Computed values

According to r²SCAN ΔSCF on r²SCAN+rVV10 geometries, an O atom (in MoO2; bonded to Mo) of the adsorbed product of the step O-H* + O-MoO2Cl* → (O)2MoO2* + HCl (earlier: MoO2Cl2 binds at O-H and loses Cl as HCl) on hydroxylated monoclinic HfO2(001) surface (7.6 bridging OH/nm²) (coverage 0.95 per nm²) (remark: not checked against measurements; the product may have lower forms) has a core-level O 1s binding-energy shift (relative to O bonded to Mo in gaseous MoO2Cl2) of -2.61 eV, an initial-state part of the O 1s shift (relative to O bonded to Mo in gaseous MoO2Cl2) of -1.18 eV and a final-state (screening) part of the O 1s shift (relative to O bonded to Mo in gaseous MoO2Cl2) of -1.43 eV. According to HSE06 ΔSCF, an O atom (bonded to 2 Si at 1.61 to 1.64 Å with an angle of 158°; 2.2 Å from the defect's centre; at the Si0.75Ge0.25/SiO2 interface at the channel's lower face) at a Si dangling bond (backed by two Ge and one O) with added S (charge -1; 0.9 Å into the amorphous SiO2 from the Si0.75Ge0.25/SiO2 interface at the channel's lower face) in a stack of HfO2/SiO2 on Si0.75Ge0.25(001) strained to Si (remark: atoms' shifts narrowly missed their lab check; one small model of the interface; the alloy is an ordered stand-in) has a core-level O 1s binding-energy shift (relative to the same atom without the defect) of -0.59 eV. According to LAK ΔSCF on r²SCAN geometries, an O atom (neighbours Zn at 1.90 Å (which has 3 O), Zn at 1.92 Å (3 O), Zn at 1.98 Å (4 O), Zn at 2.01 Å (4 O); 3.5 Å from the defect) at an O vacancy holding one H (charge +1; as H on metal; the missing O was bonded to 1 In and 3 Zn; nearest metals In at 2.0 Å, Zn at 2.1 Å, Zn at 2.3 Å, Zn at 3.1 Å and Zn at 3.2 Å) in amorphous In-Zn oxide (In:Zn = 1:5) (remark: not checked against measurements; a learned potential made the glass; without the cell's charged background, about 0.2 eV higher per unit of positive charge) has a core-level O 1s binding-energy shift (relative to its element's mean in the defect-free film) of 0.60 eV. According to r²SCAN ΔSCF, a substitutional Ga impurity at the Al site paired with a substitutional La impurity at the Al site in alpha-alumina (R-3c) (charge -2, atom: O with 2 Al at 1.77 to 1.86 Å and 1 La at 2.10 Å, 2.1 Å from the defect) (remark: such values missed their lab check) has a core-level O 1s binding-energy shift (relative to the perfect crystal) of -2.51 eV, an initial-state part of the O 1s shift (relative to the perfect crystal) of -1.98 eV and a final-state (screening) part of the O 1s shift (relative to the perfect crystal) of -0.53 eV. At the PBEsol ΔSCF on HSE06 geometries level, an O atom (bonded to 1 C at 1.43 Å and 1 Si at 1.62 Å with an angle of 137°; 2.6 Å from the defect's centre; 0.6 Å into the amorphous SiO2 from the interface at the C face (000-1) of 4H-SiC) at interstitial H (charge +1; 0.1 Å into the amorphous SiO2 from the interface at the C face (000-1) of 4H-SiC) in a stack of nitrided SiO2 on the 4H-SiC{0001} faces (remark: atoms' shifts narrowly missed their lab check; one small model of the interface) shows a core-level O 1s binding-energy shift (relative to the same atom without the defect) of 0.54 eV, an initial-state part of the O 1s shift (relative to the same atom without the defect) of 0.62 eV and a final-state (screening) part of the O 1s shift (relative to the same atom without the defect) of -0.08 eV. At the HSE06 ΔSCF on r²SCAN geometries level, the O atom (of those within 4 Å) whose 1s level changes most at an O vacancy holding two H (charge 0) in In-Ga-Zn oxide (amorphous, 1:4:1 metal atomic ratio) (remark: not checked against measurements; a learned potential made the glass; some sites include a lasting rearrangement of the glass) shows a core-level O 1s binding-energy shift (relative to its element's mean in the defect-free film, mean over 8 sites) of 0.13 eV, a core-level O 1s binding-energy shift (relative to its element's mean in the defect-free film, lowest of 8 sites) of -0.76 eV, a core-level O 1s binding-energy shift (relative to its element's mean in the defect-free film, highest of 8 sites) of 0.92 eV and a scatter (1σ) of the core-level O 1s binding-energy shift (over 8 sites) of 0.57 eV. At the r²SCAN ΔSCF level, an O atom (neighbours Ga at 1.85 Å (which has 4 O), Zn at 2.06 Å (3 O), In at 2.12 Å (5 O), Zn at 2.16 Å (4 O); 2.47 Å from the defect) at an O vacancy (charge 0; the missing O was bonded to 1 Ga and 2 Zn; nearest metals Ga at 1.4 Å, Zn at 1.5 Å, Zn at 2.1 Å, Zn at 3.1 Å and In at 3.5 Å) in In-Ga-Zn oxide (amorphous, 2:1:3 metal atomic ratio) (remark: not checked against measurements; a learned potential made the glass) shows a core-level O 1s binding-energy shift (relative to its element's mean in the defect-free film) of 0.19 eV. At the HSE06 ΔSCF on r²SCAN geometries level, an O atom (neighbours Ga at 1.86 Å (which has 5 O), Ga at 1.92 Å (6 O), Ga at 1.95 Å (5 O)) in Ga2O3 in the amorphous phase (defect-free, quenched sample 7) (remark: not checked against measurements; a learned potential made the glass) shows a core-level O 1s binding-energy shift (relative to its element's mean in the defect-free film) of -1.02 eV. According to LAK ΔSCF on r²SCAN geometries, an O atom (neighbours Ga at 1.94 Å (which has 3 O), Zn at 2.01 Å (4 O), Ga at 2.03 Å (4 O), Ga at 2.05 Å (5 O); 2.3 Å from the defect) at an O vacancy (charge 0; the missing O was bonded to 3 Ga; nearest metals Ga at 1.5 Å, Ga at 1.6 Å, Ga at 2.1 Å, Ga at 3.6 Å and Ga at 3.7 Å) in amorphous oxide of Ga and Zn in the atomic ratio 5:1 (remark: not checked against measurements; a learned potential made the glass) has a core-level O 1s binding-energy shift (relative to its element's mean in the defect-free film) of -0.11 eV. According to PBEsol ΔSCF on HSE06 geometries, an O atom (bonded to 2 Si at 1.61 to 1.66 Å with an angle of 135°; 3.6 Å from the defect's centre; 0.5 Å into the Si from the interface) at a Si dangling bond (backed by three Si, a model of the Pb1 centre) with Sb in place of the Si (charge 0; 0.3 Å into the Si from the interface) in a stack of Si(001)–SiO2 interface (remark: atoms' shifts narrowly missed their lab check; one small model of the interface; includes this model's interface dipole) has a core-level O 1s binding-energy shift (relative to the mean line inside the amorphous SiO2 without the defect) of -1.45 eV, an initial-state part of the O 1s shift (relative to the mean line inside the amorphous SiO2 without the defect) of -0.10 eV and a final-state (screening) part of the O 1s shift (relative to the mean line inside the amorphous SiO2 without the defect) of -1.35 eV. At the PBEsol ΔSCF on r²SCAN geometries level, interstitial Ir in α-quartz silica (charge +3, atom: O with 2 Si at 1.71 to 1.72 Å and 1 Ir at 2.14 Å, 2.1 Å from the defect) (remark: such values missed their lab check; less sure, as charge may have moved towards the hole) shows a core-level O 1s binding-energy shift (relative to the perfect crystal) of 3.67 eV. At the HSE06 ΔSCF level, an O atom (bonded to 1 Zn at 1.95 Å and 2 Hf at 2.05 to 2.16 Å; 4.1 Å from the defect's centre; at the interface) at an O vacancy with added 2 H (charge +4; 1.2 Å into the amorphous InGaZn4O7 from the interface) in a stack of amorphous InGaZn4O7 capped with amorphous HfO2 (remark: atoms' shifts narrowly missed their lab check; one small model of the interface; includes a wider rearrangement of the stack; the passivant doesn't stay bonded at the defect) shows a core-level O 1s binding-energy shift (relative to the mean line inside the atom's own layer without the defect) of -0.16 eV. At the HSE06 ΔSCF on r²SCAN geometries level, a substitutional Zr impurity at the La site paired with interstitial H in A-type lanthanum oxide (charge 0, on the O site with 4 La at 2.37 to 2.45 Å, atom: O with 4 La at 2.31 to 2.58 Å and 3 O at 2.85 to 2.88 Å, part of the defect) (remark: such values missed their lab check) shows a core-level O 1s binding-energy shift (relative to the mean over O's sites in the perfect crystal) of -0.17 eV. At the PBEsol ΔSCF on r²SCAN+rVV10 geometries level, an O atom (bonded to H and C; donating an H bond to O) of intact adsorbed 2,2,6,6-tetramethyl-3,5-heptanedione (enol) on adsorbate-free Cu (111) facet (coverage 0.67 per nm²) (remark: not checked against measurements) shows a core-level O 1s binding-energy shift (relative to O bonded to H and C in gaseous Hthd, after adding the adsorbate-free surface's work function) of -0.60 eV. At the HSE06 ΔSCF on r²SCAN+rVV10 geometries level, an O atom (in C9H21O3Ti; bonded to C and Ti; one of 3 alike) of the adsorbed product of the step N-H* + Ti(OiPr)4 → N-Ti(OiPr)3* + iPrOH on β-Si3N4(0001) (6.0 NH2/nm², 6.0 NH/nm²) (coverage 0.67 per nm²) (remark: not checked against measurements; the product may have lower forms) shows a core-level O 1s binding-energy shift (relative to O bonded to C and Ti in gaseous Ti(OiPr)4) of -0.91 eV. At the LAK ΔSCF on r²SCAN geometries level, an O atom (of a hydroxyl; neighbours Ga at 1.96 Å (which has 5 O), In at 2.13 Å (6 O); H at 0.989 Å; 0.99 Å from the defect) at interstitial H (charge +1; as a hydroxyl; nearest metals Ga at 2.5 Å, Ga at 2.6 Å, In at 2.7 Å, Ga at 3.2 Å and Ga at 3.4 Å) in amorphous oxide of In and Ga in the atomic ratio 1:5 (remark: a learned potential made the glass; includes a lasting rearrangement of the glass; without the cell's charged background, about 0.2 eV higher per unit of positive charge) shows a core-level O 1s binding-energy shift (relative to its element's mean in the defect-free film) of 0.61 eV. According to r²SCAN ΔSCF on HSE06 geometries, an O atom (bonded to 1 Al at 1.71 Å and 1 Hf at 1.95 Å with an angle of 152°; 3.2 Å from the defect's centre; 0.4 Å into the amorphous HfO2 from the interface) at an O vacancy with added F (charge +1; 0.1 Å into the amorphous Al2O3 from the interface) in a stack of amorphous Al2O3 capped with amorphous HfO2 (remark: atoms' shifts narrowly missed their lab check; one small model of the interface; includes a wider rearrangement of the stack; atoms move off their sites) has a core-level O 1s binding-energy shift (relative to the mean line inside the amorphous HfO2 without the defect) of -0.51 eV. According to PBEsol ΔSCF on HSE06 geometries, an O atom (bonded to 3 Hf at 2.01 to 2.11 Å; 2.5 Å from the defect's centre; 4.5 Å into the amorphous HfO2 from the SiO2/HfO2 interface nearest the channel's upper face) at an O vacancy (charge 0; 3.5 Å into the amorphous HfO2 from the SiO2/HfO2 interface nearest the channel's upper face) in a stack of HfO2 on Si(001) with an interfacial SiO2 layer (remark: atoms' shifts narrowly missed their lab check; one small model of the interface; without the defect, a final state kept from drawing electrons into an empty level; a final state kept from drawing electrons into an empty level) has a core-level O 1s binding-energy shift (relative to the same atom without the defect) of 0.07 eV, an initial-state part of the O 1s shift (relative to the same atom without the defect) of 0.15 eV and a final-state (screening) part of the O 1s shift (relative to the same atom without the defect) of -0.08 eV. At the HSE06 ΔSCF level, an O atom (bonded to 1 H at 0.98 Å, 1 Ga at 1.85 Å and 1 Zn at 2.00 Å; bonded to the added H; 1.6 Å into the amorphous InGa3Zn2O8 from the interface) at a Ga vacancy with added H (charge 0; 1.5 Å into the amorphous InGa3Zn2O8 from the interface) in a stack of amorphous InGa3Zn2O8 capped with amorphous Al2O3 (remark: atoms' shifts narrowly missed their lab check; one small model of the interface; includes a wider rearrangement of the stack; atoms move off their sites) shows a core-level O 1s binding-energy shift (relative to the same atom without the defect) of 1.20 eV. According to r²SCAN ΔSCF, a substitutional F impurity at the O site paired with a missing Zr atom in zircon (ZrSiO4) (charge -3, atom: O with 1 Si at 1.59 Å and 1 Zr at 2.06 Å, 2.2 Å from the defect) (remark: such values missed their lab check) has a core-level O 1s binding-energy shift (relative to the perfect crystal) of -2.01 eV, an initial-state part of the O 1s shift (relative to the perfect crystal) of -2.04 eV and a final-state (screening) part of the O 1s shift (relative to the perfect crystal) of 0.03 eV. According to PBEsol ΔSCF on HSE06 geometries, an O atom (bonded to 2 Ga at 1.89 to 1.96 Å, 1 In at 2.14 Å and 1 Zn at 2.22 Å; 3.6 Å from the defect's centre; 2.6 Å into the amorphous InGa3Zn2O8 from the interface) at an O vacancy with 2 N in place of 2 O beside it (charge +6; 0.5 Å into the amorphous InGa3Zn2O8 from the interface) in a stack of amorphous HfO2 on amorphous InGa3Zn2O8 (remark: atoms' shifts narrowly missed their lab check; one small model of the interface; includes a wider rearrangement of the stack; an unsure alignment; atoms move off their sites; the defect has rebonded away from its first site) has a core-level O 1s binding-energy shift (relative to the mean line inside the amorphous InGa3Zn2O8 without the defect) of 0.98 eV, an initial-state part of the O 1s shift (relative to the mean line inside the amorphous InGa3Zn2O8 without the defect) of 1.08 eV and a final-state (screening) part of the O 1s shift (relative to the mean line inside the amorphous InGa3Zn2O8 without the defect) of -0.10 eV. At the HSE06 ΔSCF on r²SCAN geometries level, an O atom (neighbours Ga at 1.80 Å (which has 3 O), Ga at 1.86 Å (4 O), Zn at 1.99 Å (4 O); 2.76 Å from the defect) at an O vacancy (charge +2; the missing O was bonded to 2 Ga and 1 Zn; nearest metals Ga at 2.1 Å, Zn at 2.6 Å, Zn at 3.0 Å, Ga at 3.3 Å and Zn at 3.4 Å) in amorphous oxide of Ga and Zn in the atomic ratio 1:5 (remark: not checked against measurements; a learned potential made the glass; without the cell's charged background, about 0.2 eV higher per unit of positive charge) shows a core-level O 1s binding-energy shift (relative to its element's mean in the defect-free film) of 0.95 eV. According to LAK ΔSCF on r²SCAN geometries, an O atom (of a hydroxyl; neighbours In at 2.17 Å (which has 6 O), In at 2.20 Å (6 O); H at 0.972 Å; 0.97 Å from the defect) at interstitial H (charge -1; as a hydroxyl; nearest metals In at 2.4 Å, In at 2.6 Å, Zn at 2.7 Å, Zn at 2.7 Å and In at 2.8 Å) in amorphous In-Zn oxide (In:Zn = 2:1) (remark: a learned potential made the glass; it may ionize in a larger cell; metals trap two of the electrons, and in HSE06 such forms are almost never as stable as charge +1; without the cell's charged background, about 0.2 eV higher per unit of positive charge) has a core-level O 1s binding-energy shift (relative to its element's mean in the defect-free film) of 1.43 eV. According to RPBE ΔSCF on r²SCAN+rVV10 geometries, an O atom (bonded to C, and to Pd of the surface) of intact adsorbed HCOOH on adsorbate-free Pd (111) facet (coverage 0.95 per nm²) (remark: not checked against measurements) has a core-level O 1s binding-energy shift (relative to O bonded to C in gaseous HCOOH, after adding the adsorbate-free surface's work function) of -1.88 eV.